Simulation summary

Within transition-state theory on HSE06-D3(BJ)//r2SCAN+rVV10 with a ωB97M-V cluster correction, the etch step (*O)SiF3 + HF(g) → *OH + SiF4(g) (HF breaking the last Si-O back bond; once the site has reacted with 2 HF) on α-cristobalite SiO<sub>2</sub>(101) with a surface NH<sub>2</sub> density of 4.9 nm⁻² (supercell cross-section 1.63 nm²) (remark: r2SCAN+rVV10 missed its lab check on barriers; the surface is metastable, as it has a lower form) is found to have a log10 of the reaction rate per free site in s⁻¹ from the gas phase at 1 Torr and 250 °C of -3.0, a log10 of the reaction rate per free site in s⁻¹ from the gas phase at 1 Torr and 600 °C of -1.0, a log base 10 of the per-second reaction rate constant of the adsorbed species at 25 °C of -8.8, a log base 10 of the per-second reaction rate constant of the adsorbed species at 250 °C of 0.3 and a log base 10 of the per-second reaction rate constant of the adsorbed species at 600 °C of 5.2.